DFT results

| formula | space group | case | theory | remark | result |
|---|---|---|---|---|---|
| ZnInGaO4 | #160 | vacancy on O's site, ordered model, (1 Ga + 3 Zn)-coordinated O site, charge +2, no free-carrier scattering, 1e20 defects/cm³, averaged over directions | HSE06 (partly with r2SCAN force constants) + T-matrix and Boltzmann transport | the same calculation in r2SCAN missed its lab check on dopants that give free carriers; the defect's scattering is probably a little low; the real, disordered material conducts heat much less well; probably a little high, from the phonon mesh; a lower structure may have been missed; this charge state may not be the stable one | decrease in the lattice contribution to the thermal conductivity at 300 K 27 %; excess thermal resistivity at 300 K 15 m K/kW |
| Ga(NEt2)3 adsorbed on α-cristobalite SiO2(101) with 4.9 single silanols per nm² | - | coverage 0.61 per nm², reacted: GaC12H31N3 (with H from the surface, on O) | HSE06-D3//r2SCAN+rVV10 | the same calculation in r2SCAN+rVV10 missed its lab check; counts from the monomer, though the vapour can be largely dimers; other products may be lower | E_ads for reactive adsorption from the gas phase (negative if exothermic) -2.70 eV |
| gas-phase dissociative electron attachment e⁻ + CH2NMe2 → NMe2 + CH2⁻ | - | parent molecule: dimethylaminomethyl radical | r2SCAN-D4//ωB97X-D3(BJ) | not checked against measurements | thermodynamic threshold (T = 0 K) 3.29 eV |
| hydroxylated α-Al2O3(0001) with 15.3 bridging OH/nm² | - | reaction O-H* + MgCp2 → O-Mg(C5H5)* + CpH (first ligand exchange), 1.37 nm² cell | r2SCAN+rVV10 | - | ZPE(TS) − ZPE(adsorbed state) 0.01 eV; zero-point correction to E_TS, with the separated reactants as the zero of energy -0.02 eV; ZPE contribution to the adsorption energy of the precursor state before reaction -0.03 eV; zero-point energy correction to the reaction energy from the separated reactants to the separated products -0.06 eV |